DFT results

MnPSe3 in R-3 by r2SCAN → average manganese spin moment with its induced spin polarisation included 4.93 μ_B
CoIrMo2 in Pmm2 by r2SCAN → electronic density of states at the Fermi level N(EF) 0.78 per eV per atom
Hf2RuZn in P4/mmm by r2SCAN → shortest Hf–Ru bond length 2.82 Å, shortest Hf–Zn bond length 2.82 Å
Ba5Ga5As in P-6m2 by r2SCAN → Bader volume averaged over Ba sites 29.8 Å³, Bader volume averaged over Ga sites 25.4 Å³, Bader volume averaged over As sites 50.2 Å³
Br4Fr3Na in Cmmm by r2SCAN shifted to the HSE06 gap+SOC → photon energy hν at the 1 per micron onset of direct absorption 4.54 eV, calculated offset of the absorption onset above the band gap 0.21 eV, photon energy hν at the 10 per micron onset of direct absorption 5.65 eV, absorption coefficient at 589 nm from direct transitions 0.00 per μm, η_max of an ideal 0.5 μm thick solar cell (direct transitions only) 0.0 %
BaF7MgV in P21/c by r2SCAN+U shifted to the HSE06 gap → index of refraction at 589 nm along a principal axis tilted 25° from a 1.50, refractive index for 589 nm light polarised parallel to the b-axis 1.53, n (λ = 589 nm, E at 28° to c) 1.54
Ba2CClIN2 in Cm by r2SCAN+rVV10 → EFG tensor eigenvalue Vzz for C -4.07 ×10²¹ V/m², C-site field-gradient asymmetry parameter 0.03, EFG tensor eigenvalue Vzz for I 3.31 ×10²¹ V/m², I-site field-gradient asymmetry parameter 0.66, unsigned quadrupole coupling constant (QCC) of I 55.1 MHz, maximum iodine nuclear quadrupole resonance (NQR) frequency 15.4 MHz
AuO3Y in P21/m by r2SCAN → elastic stiffness C44 79.9 GPa, elastic stiffness C55 46.9 GPa, elastic stiffness C66 52.3 GPa, elastic stiffness C15 33.6 GPa, elastic stiffness C25 11.3 GPa, elastic stiffness C35 76.7 GPa
Ca6NZn16 in Im-3m by r2SCAN → electronic density of states at the Fermi level N(EF) 0.58 per eV per atom
Pd2Si3Ti3 in Cmcm by r2SCAN → Ti 3d orbital occupancy per atom 2.9, centre of gravity of the occupied Ti 3d states with respect to the Fermi energy -1.70 eV, Pd 4d orbital occupancy per atom 9.2, centre of gravity of the occupied Pd 4d states with respect to the Fermi energy -4.46 eV, Si 3p orbital occupancy per atom 3.1, centre of gravity of the occupied Si 3p states with respect to the Fermi energy -3.73 eV
K4P2Zn in R-3m by r2SCAN+rVV10 → modulus of elasticity in shear 9.0 GPa, Young's modulus (Y) 23.3 GPa, Poisson ratio 0.30, volumetric mass density 2.01 g/cc, bulk modulus 19.4 GPa, A^U 1.6
BeSiTe4Tl2 in I-42m by r2SCAN+rVV10 → average electron effective mass 0.45 m0